When aniline/IrO2(110) (clean surface) (non-dissociative adsorption, θ = 0.83 nm⁻²) is calculated with rev-vdW-DF2 (remark: the thin slab distorts), the minimum N-Ir distance between adsorbate N and surface Ir is 2.13 Å.

When NH2NH on PF3/Ir(111) at a precoverage of 2.9 PF3/nm² (A = 1.03 nm²) is calculated with rev-vdW-DF2, the nearest surface Ir distance from adsorbate N is 2.10 Å, the N-H bond length of the adsorbed species is 1.03 Å and the N–N bond length in the adsorbate is 1.45 Å.